Computed values

amorphous SiO2 with a free OH density of 1.4 nm⁻², etch step (*O)3Si(OH) + HCl(g) → (*O)3SiCl + H2O(g) (HCl replacing OH), Si site with initial Si-O bond lengths of 1.62, 1.64, 1.64 and 1.66 Å, cleavage of the 1.62 Å bond, 1.45 nm² surface cell by r²SCAN+rVV10 (remark: this method missed its lab check on barriers; one patch of a glass that a learned potential made; one site of one small amorphous model; other bonds change too; the surface is metastable, as it has a lower form) => activation barrier relative to the adsorbed reactants 1.26 eV, overall energy barrier (largest increase from any state to a subsequent one, including desorption) 1.26 eV